Nb3Ga2C (space group P4132) / WC / calculated band gap 0.00 eV
Co3Al4 (space group R-3m) / HSE03 / calculated band gap 0.00 eV
LiCl (space group P42/mnm), (001) face, film 11.8 angstroms in thickness / hybrid DFT (HSE06) / calculated band gap 7.06 eV [lab value: bulk LiCl (rock-salt, Fm-3m): band gap = 9.5 eV (approximate)]
ordered Hg0.6Zn0.4Se0.2Te0.8 (space group Imm2), (010) face, film 4.4 angstroms in thickness / DFT (r2SCAN) / calculated band gap 1.57 eV
Pu2ZnGa3 (space group R-3m) / DFT-PBEsol / calculated band gap 0.00 eV
Al2BAs3 (space group Imm2), (010) face, film 22.8 angstroms in thickness / hybrid DFT (HSE06) / calculated band gap 1.30 eV
ZrAl2Si (space group I4/mmm), (100) surface, 5.7 Å film / hybrid DFT (HSE06) / calculated band gap 0.00 eV
TaCuZn2 (space group P4mm), (110) face, film 4.0 angstroms in thickness / HISS+SOC / calculated band gap 0.00 eV
Pb3GeSi14C2 (space group Pm) / DFT-PBEsol / calculated band gap 0.00 eV
Cu4Zn2SnGeSe8 (space group C2) / DFT (r2SCAN) / calculated band gap 0.16 eV
Tl2CO3 (space group C2/m), (001) face, film 6.4 angstroms in thickness / r²SCAN+rVV10 / calculated band gap 3.29 eV
LaAgSi (space group Cmcm) / HISS / calculated band gap 0.00 eV
MnRe5Cd2Ge4 (space group Cmmm) / PBEsol+DMFT (remark: not the ground state) / calculated band gap 0.00 eV
Bi2O3 (space group Pbcn), (010) face, film 10.4 angstroms in thickness / hybrid DFT (HSE06) / calculated band gap 3.46 eV [lab value: Bi2O3 (phase not stated): band gap = 2.8 eV (n-type)]
GeSb2Te4 (space group R3m), 2D sheet, 1L / hybrid DFT (HSE06) / calculated band gap 0.61 eV
PdNiSn (space group P21/m) / BEEF-vdW / calculated band gap 0.00 eV
Ni2AuIn4, (10-11) film, about 7 Å thick (on the ordered crystal's own axes) / DFT (r2SCAN) / calculated band gap 0.00 eV
ScAlO3 perovskite, (100) face, film 7.8 angstroms in thickness / hybrid DFT (HSE06) / calculated band gap 4.81 eV
RbKAgP (space group P21/m) / CAM-B3LYP / calculated band gap 4.26 eV
SnSbSe3 (space group R-3) / HSE06+D3(BJ) / calculated band gap 0.33 eV
NaCdSbS3 (space group C2/c), (001) face, film 16.5 angstroms in thickness / HISS / calculated band gap 3.19 eV
Zr8N2O3 (space group C2/m) / hybrid DFT (HSE06) / calculated band gap 0.00 eV
Al4P2BiAs (space group I-4) / DFT-PBEsol / calculated band gap 0.81 eV
TaCrAlC (space group P-6m2), (11-20) face, film 6.0 angstroms in thickness / HSE12s / calculated band gap 0.00 eV
Hf3WPd4Si4 (space group Pm) / DFT-PBEsol / calculated band gap 0.00 eV
Ba3ZnN2O (space group P4/mmm), (110) face, film 8.6 angstroms in thickness / hybrid DFT (HSE06) / calculated band gap 1.42 eV
W2MoGe2Si4 (space group Fmm2) / WC / calculated band gap 0.00 eV
CdSnSCl2 (space group Cmcm) / hybrid DFT (HSE06) / calculated band gap 3.31 eV [lab value: CdSnSCl2 (orthorhombic): band gap = 2.87 eV]
Y3IrNi2Al3 (space group P-62m), (10-10) face, film 12.1 angstroms in thickness / r²SCAN+rVV10 / calculated band gap 0.00 eV
Hf4ZrSe8Te2 (space group Cm), sheet, 2 layers / HSE06+D3(BJ) / calculated band gap 0.44 eV
Ti6CrGa5 (space group Immm) / hybrid DFT (HSE06) / calculated band gap 0.00 eV
Hg3SSe2 (space group Cc), (010) surface, 12.8 Å film / DFT-PBEsol / calculated band gap 0.26 eV